DFT results

r2SCAN predicts that a neutral arsenic-on-indium antisite defect (As$_{In}$) (next to 3 As and 1 P) in trigonal In$_{3}$P$_{2}$As (P3m1) (24-atom cell, from the pure elements) has a formation energy E$_{f}$ of 2.1 eV.
rev-vdW-DF2 predicts that a two-dimensional (2D) nanosheet of hexagonal boron monophosphide (P6$_{3}$/mmc) (2 layers) has a CBM depth below vacuum of 4.9 eV.
PBEsol gives MgCd3O4 (Pm-3m) a near-Fermi-level density of states (DOS, window half-width ≈ 0.4 eV) of 0.029 states/eV per atom.
MS2 predicts that gallium(III) phosphide (remark: doubtful: it includes the strain energy of another functional's geometry) has a formation energy per atom of -0.4 eV/atom. When GaP (F-43m) is measured, the formation enthalpy is -102.5 kJ/mol (cubic, 298 K).
LDA predicts that the (11-20) surface of ScAlN2 (P3m1) (10.0 Å film) has a VBM depth below vacuum of 4.4 eV.
r2SCAN predicts that In3Ga3As5Sb (P3m1) has a lattice parameter a of 4.215 angstrom and a c-axis length of 20.81 angstrom.
HSE06@PBE predicts that the (0001) surface of beta-Ge3N4 (P63/m) (6.2 Å film) has a CBM depth below vacuum of 4.6 eV.
PBEsol gives a sheet of In4Te2SeS a lattice parameter a of 4.098 angstrom, an average nearest-neighbour interatomic distance of 2.688 angstrom, a thickness t measured between outermost atomic centres of 5.484 angstrom, an average distance d$_{avg}$ from Se to the 3 nearest atoms of 2.677 angstrom and an average distance d$_{avg}$ from S to the 3 nearest atoms of 2.570 angstrom.